Task: estimate the r2SCAN result for monoclinic PdV2O6 (C2/m).
Answer: calculated direct band gap 1.613 eV